amorphous SiO2 with 4.1 OH per nm², C atom (in C6H16NSi; bonded to H, N and 2 C; one of 2 alike) of reacted SiH3(NiPr2) (split into C6H16NSi (on O) and H (on Si)), coverage 0.69 per nm² / r²SCAN+rVV10 (remark: one small patch, and a learned potential made the glass; the surface is metastable, as it has a lower form; other products may be lower) / interatomic distance between bonded C and H atoms: 1.10 Å / interatomic distance between bonded C and N atoms: 1.50 Å / min. C-C bond distance: 1.52 Å / d_max(C–C): 1.53 Å / height above the topmost non-hydrogen atom of the adsorbate-free surface: 0.0 Å